Si(111), with one H on each top Si atom, etch step (*Si)SiH2F + H(g) → *Si• + SiH3F(g) (H• breaking the last Si-Si back bond), 1.15 nm² cell
functional: r2SCAN+rVV10
remark: this method missed its lab check on barriers; no saddle was found; semilocal DFT tends to lower or remove radicals' barriers
activation barrier (from the start of the path): 0.00 eV
overall barrier (largest rise from any state to a later one, desorption included): 0.21 eV